When a t-ZrO2 (110) slab in vacuum (P42/nmc, 6 cation layers) (indexed in a 3.6 × 3.6 × 5.2 Å basis, double-sided HCl adsorption, 1 per side per 26 Å² cell) is calculated with PBEsol on r2SCAN+rVV10 geometries (remark: not checked against measurements; the bare film is only metastable; it may have no barrier to the lower form; only metastable), the adsorption energy per HCl relative to the bare film (negative if favorable) is -1.733 eV.